When Pt6TeSe5 [R32, no. 155] is calculated with GGA-PBEsol (remark: doubtful: the cell and its end members may not have kept one structure), the ΔE_mix vs. P63/mmc PtTe and P63/mmc PtSe is 5.501 meV/atom.
We ran PET-MAD-S 1.6 (machine-learned potential) on Pt3Te2Se [R32, no. 155] (remark: doubtful: the cell and its end members may not have kept one structure) and found that its ΔE_mix vs. P63/mmc PtTe and P63/mmc PtSe is 1.560 meV/atom.